Calculated properties

[revTPSS] ordered Sn0.25Si1.75GeC (space group P3m1): mean density of states in a window of roughly ±0.4 eV centred on E_F = 0.145 states/eV per atom
[PBE+D3(BJ)] ordered WSe1.25Te0.75 (space group P3m1), uniaxial [1-100] strain of -2.25%, laterally clamped: avg. NN distance r_NN = 2.572 angstrom, minimum distance from W to its nearest neighbors = 2.527 angstrom, maximum distance from W to its first-shell neighbors = 2.712 angstrom
[GGA-PBEsol] SnHfO4 (space group Pnc2): lowest zone-centre optic mode frequency (negative when imaginary) = 113.7 cm^-1, average electronic part of the relative permittivity = 4.632, orientationally averaged refractive index in the long-wavelength limit = 2.152
[PBE+SOC] HfNb4N5 (space group Immm): mean density of states in a window of roughly ±0.2 eV centred on E_F = 0.345 states/eV per atom